According to r2SCAN on r2SCAN+rVV10 geometries, a surface O atom (bonded to H, and to C of the adsorbate; donating an H bond to O; 0.5 Å above the adsorbate-free surface's top heavy atom) beside reacted HNCO (turned into CH2NO2 (with OH from the slab, on Si)) on silanol-terminated SiO2 (α-cristobalite, (101) face) with 4.9 single ≡Si–OH sites per nm² (coverage 0.61 per nm²) (remark: other products may be lower) has an O Bader charge (ground state) of -1.25 e and a Bader charge of O with the core hole (hole charge included) of -0.91 e.
At the r2SCAN on r2SCAN+rVV10 geometries level, a surface Ru atom (bonded to H, 6 Al and 4 Ru; level with the adsorbate-free surface's top heavy atom) beside reacted RuCp2 (split into C10H9Ru (on Al and Ru) and H (on Ru)) on pristine RuAl (110) facet (coverage 1.00 per nm²) (remark: other products may be lower) shows a Ru Bader charge (ground state) of -1.65 e and a Bader charge of Ru with the core hole (hole charge included) of -1.51 e.
According to LAK on r2SCAN geometries, an In atom (neighbours O at 2.11, 2.17, 2.18, 2.19, 2.21 and 2.23 Å; nearest metal Zn at 2.88 Å; 3.48 Å from the defect) at an O vacancy holding one H (charge 0; as H on metal; the missing O was bonded to 2 In and 2 Zn; nearest metals Zn at 1.9 Å, In at 2.0 Å, Zn at 2.0 Å, In at 2.5 Å and In at 3.5 Å) in amorphous phase of In-Ga-Zn-O with 2:1:3 cation stoichiometry (remark: a learned potential made the glass; it may ionize in a larger cell; this form is never the stable one in HSE06) has a site-projected s spin magnetisation (PAW sphere) of 0.002 electrons, a p-orbital spin population in the atom's PAW sphere of -0.001 electrons and a d component of the site-projected spin magnetisation (PAW sphere) of 0.000 electrons.
At the r2SCAN meta-GGA level, Rh (space group Fm-3m) (in tension along [100], other stresses relaxed) (remark: run without spin, though a magnetic state lies lower at the highest stress; past the first instability in r2SCAN) shows a minimum eigenvalue of the acoustic tensor at 12.5% tensile strain of 61.5 GPa, a minimum eigenvalue of the acoustic tensor at 15% tensile strain of 33.1 GPa and a minimum eigenvalue of the acoustic tensor at 22.5% tensile strain of 15.0 GPa.
According to r2SCAN+rVV10, wurtzite-structure Al0.75Sc0.25N with 16.7% of its cation sites occupied by Y ((0001) film at -2% biaxial strain, one quasi-random Al28Sc12Y8N48 cell, uniform polarization reversal through the layered hexagonal structure) (remark: this method missed its lab check; real films switch at far lower fields) has an intrinsic coercive field for forward switching, from the steepest slope of the energy path of 30.8 MV/cm and an intrinsic coercive field for backward switching, from the steepest slope of the energy path of 32.7 MV/cm.
At the r2SCAN with spin–orbit coupling level, SnP3 (space group R-3m) (r2SCAN structure) shows a vF (Fermi-surface average) of 7.57 ×10⁵ m/s.
At the HSE06 hybrid DFT level, PdBi (space group Cmc21) (r2SCAN structure, axes b < a < c) shows a vF (Fermi-surface average) of 8.59 ×10⁵ m/s.
According to CCSD(T) with measured sublimation enthalpies and rev-vdW-DF2's formation energy of the solid, the reaction 3 Rh(CH2CHCH2)(CO)2(g) + 8 SiH3Cl(g) → Rh3Si4(s) + 3 CH3CHCH2(g) + 4 SiCl2(g) + 6 CO(g) + 21/2 H2(g) has an enthalpy of reaction at 298 K of -0.30 eV.
According to DFT (PBEsol), a substitutional C impurity at the Si site in NiSi2 (space group No. 225) (remark: not checked against measurements; the real crystal may never be dilute in its defects) has a formation energy above that of the most favorable C site, at the Ni-rich extreme where the formation energy of a native defect falls to zero of 0.44 eV, a formation energy above that of the most favorable C site, at the Si-rich extreme where the formation energy of a native defect falls to zero of 2.56 eV and an E_f − E_f,min for C sites at mid-range chemical potentials of 1.50 eV.
At the r2SCAN (VASP) level, Bi substituting for Si at the I3-type (T2) stacking fault on the (0001) plane of Si (space group No. 194) (charge +1) shows a Bader charge of Bi at the site nearest the fault plane of -0.3 e, a distance from Bi on the site closest to the fault plane to its nearest Si neighbor of 2.615 Å, a Bi off-site displacement (site nearest the fault plane) of 0.01 Å, a Bader charge of Bi far from the fault of -0.3 e, a smallest bismuth–silicon separation well away from the fault of 2.617 Å and a distance of the Bi atom from its ideal site in the bulk-like region far from the fault of 0.02 Å.
According to HSE06+rVV10 on r2SCAN+rVV10 geometries, one Cu atom on free-standing pristine monolayer h-BN, at 2% biaxial tension (remark: not checked against measurements) has a barrier to cross the sheet from its landing position of 6.62 eV.
At the CCSD(T)//ωB97X-D3(BJ) level, gaseous AsCl3 (name: arsenic trichloride) (remark: not checked against measurements) shows an adiabatic IE of 10.36 eV, an electron affinity (adiabatic) of 1.72 eV and a vertical detachment energy of the anion of 3.83 eV.
At the HSE06 hybrid DFT level, the +2 charge state of a peroxide created by self-trapping of holes in a-In-Ga-O (In-to-Ga ratio of 1 to 1) (on atoms within a few Å of an O site at the top of the valence band, originally bonded to Ga at 1.82 Å, Ga at 1.88 Å, In at 2.26 Å, Fermi level at the conduction band minimum, against the perfect film) (remark: a learned potential made the glass; not checked against measurements, and a related check on crystals missed; one site in one model) shows an E_form, charge state +2 of 3.75 eV.
Experiment gives ZrSi2 (Cmcm) a work function of 3.95 eV. According to r2SCAN+rVV10//rev-vdW-DF2, the (010) surface of ZrSi2 (space group No. 63) (outer planes as cut: Si/Si/Zr/Si2 at depths of 0.0/1.6/2.3/4.5 Å, axes: 3.7 × 14.8 × 3.7 Å) (remark: not checked against measurements) has a work function of 5.3 eV.
According to ωB97M(2)//PBE0-D3(BJ), the gas-phase reaction Mn(EtCp)2 + NH3 → Mn(EtCp)(NH2) + EtCpH (remark: not checked against measurements; the functionals disagree widely; a ground state's spin is unsure; the products need a change of spin; the barrier from the reactants' complex may be much higher) has a Δ‡H (one step, 298 K, from separated reactants) of 220.6 kJ/mol.
At the transition-state theory on r2SCAN+rVV10 level, the reaction Si-O + HF → Si-F + H-O of one molecule with one Si-O bond in hybrid organosilica glass (SiCOH) with CH2 substituted for one in four bridging oxygens (simulation cell Si32C16O48H32) (at one 1.62 Å bond picked as typical, with the attacked Si bonded to 4 O, and the leaving O to 2 Si at an angle of 144° to the bond) (remark: not checked against measurements; the glass is a bond-switching model; no tunnelling or back reaction) shows a log10 of the frequency factor in s⁻¹ at 900 °C, zero-point term included of 11.7.
According to rev-vdW-DF2//PBE0-D3(BJ), the gas-phase reaction Cu3Cl3 → 3 CuCl (remark: not checked against measurements) has an enthalpy change of dissociation at 298 K of 528.5 kJ/mol.
According to r2SCAN meta-GGA, interstitial N at the coincidence interface of Al3Sc(111) with Ti-terminated TiN(111) (one solute atom per 0.87 nm², matched at 1:4 surface cells, rotated by 0°, TiN strained by -3.4% and -3.4%) (remark: not checked against measurements; an idealized interface, with no sites tried inside the TiN) has a ΔE_seg for the preferred segregation site, vs an interstitial site in bulk Al3Sc (<0 = bound) of -1.05 eV.
At the B2GP-PLYP-D3(BJ)//ωB97X-D3(BJ) level, the gas-phase dissociative electron attachment e⁻ + OsF6 → OsF5⁻ + F (remark: not checked against measurements) shows a 0 K thermochemical limit for the reaction of -0.62 eV.
At the RPBE on r2SCAN geometries level, vacancy-mediated migration of Fe in Al3Sc (space group No. 221) (on Al's site, paired with a vacancy of Al) (remark: not checked against measurements; activation energies built on it missed their lab check) shows an Em (3D) of 1.38 eV and an energy of the highest solute–vacancy exchange transition state above the lowest-energy solute–vacancy pair of 1.38 eV.
At the r2SCAN meta-GGA level, InP (F-43m) with C on 6.25% of the In sites (1.2×10²¹ cm⁻³) (periodic array of neutral dopants, at the undoped r2SCAN+rVV10 lattice, site symmetry 3m) (remark: not checked against measurements; another form is close in energy, and other methods may prefer it) shows a mean bond distance between the carbon atom and its first neighbours of 2.167 Å, a minimum nearest-neighbor bond length d_min of C of 1.870 Å, a longest bond length around C of 3.057 Å, a shift of C away from its nominal lattice site of 0.69 Å, a spin magnetic moment per dopant atom of 1 μ_B and a mean NN distance dNN of the replaced atom (undoped host) of 2.549 Å.
According to r2SCAN meta-GGA, KAu4Sn6 (space group No. 70) (r2SCAN structure, axes a < b < c) has a vF (Fermi-surface average) of 7.06 ×10⁵ m/s.
According to ωB97M-V//r2SCAN+rVV10, the reaction Al* + F* + SiCl4(g) → AlCl* + SiFCl3(g) at a top Al atom (originally bonded to 5 F) on alpha-AlF3(11-20) (1.39 nm² cell) (remark: not checked against measurements) has a ΔE_uptake of the ligand of -0.28 eV.
At the RPBE on rescaled r2SCAN geometries level, interstitial O in W (space group No. 223) (under 1 bar each of H2O and H2, if no compound forms) (remark: the same calculation in r2SCAN missed its lab check on heats of solution) shows a log₁₀ solubility of O (O/host atomic ratio) at 100 °C of -33.6, a log₁₀ solubility of O (O/host atomic ratio) at 400 °C of -19.7 and a log₁₀ solubility of O (O/host atomic ratio) at 800 °C of -13.1.
According to B3LYP-D4/C-PCM, Si(OSiH3)2(NH2)-NHSiH3 in water (before any attack on the bond shown by the dash) has a Si–N distance to the leaving group of 1.706 Å.
At the r2SCAN+rVV10 level, Pca2₁ HfO2 with Si on 12.5% of cation sites, the dopants filling neighbouring cation planes one after another along a (stress-free, Hf28Si4O64 cell) (remark: not checked against measurements) shows a one third of the trace of the optical dielectric tensor of 4.60.
At the DD-r2SCAN level, F on O's site next to a vacancy of O in beta-Ga2O3 (space group C2/m) (in its lowest form at each charge) (remark: not checked against measurements) shows a lowest eigenvalue of the elastic dipole tensor in charge state +1, with the Fermi level at the VBM (positive for lattice expansion) of -10.2 eV, a P2 (principal elastic dipole components ordered P1 ≤ P2 ≤ P3, positive = expansive), q = +1, EF = E_VBM of -0.5 eV and a maximum principal elastic dipole, charge +1, EF − E_VBM = 0 (positive for expansion) of 2.1 eV.
According to r2SCAN meta-GGA, a Zn atom (neighbours O at 1.98, 2.00, 2.03, 2.10 and 2.40 Å; nearest metal Ga at 2.88 Å; 4.21 Å from the defect) at an O vacancy holding two H (charge +1; as two H on metals; the missing O was bonded to 2 In, 1 Ga and 1 Zn; nearest metals In at 2.1 Å, Zn at 2.2 Å, Ga at 2.3 Å, In at 2.7 Å and Zn at 3.1 Å) in amorphous InGaZnO4 (remark: a learned potential made the glass; the structure isn't a minimum in HSE06; the isotropic part lacks core polarization; this form is never the stable one in HSE06) has a Fermi contact term a_iso for ⁶⁷Zn of 11.2 MHz, a zinc-67 principal hyperfine parameter A of smallest magnitude of 8.7 MHz, a ⁶⁷Zn hyperfine tensor eigenvalue of second-largest magnitude of 10.0 MHz and a ⁶⁷Zn hyperfine coupling Azz (largest-magnitude principal value) of 14.9 MHz.
At the ωB97M(2)//PBE0-D3(BJ) level, the gas-phase reaction V(NtBu)H3 → V(NtBu)H2 + H (remark: not checked against measurements) shows an enthalpy of bond dissociation at 298 K of 253.2 kJ/mol.
According to PW6B95-D3(BJ)//ωB97X-D3(BJ), the gas-phase ligand-exchange reaction In(CH3)3 + SiH3N(CH3)2 → In(N(CH3)2)(CH3)2 + SiH3CH3 (remark: not checked against measurements) has an activation enthalpy at 298 K relative to the separated reactants on the singlet surface of 59.0 kJ/mol.
At the PBE0-D3(BJ)//ωB97X-D3(BJ) level, the gas-phase electron–GeClBr collision process yielding the GeCl⁺ fragment ion, a neutral Br atom and 2 free electrons (remark: not checked against measurements) shows a 0 K thermochemical limit for the reaction of 10.92 eV.
At the RPBE//rev-vdW-DF2 level, the reaction Ti(N(CH3)2)2(NH2)Cl2* → Ti(N(CH3)2)2(NH2)Cl* + Cl* on N/Ti-terminated TiN(100) shows a barrier height from the adsorbed reactant to the transition state of 0.48 eV.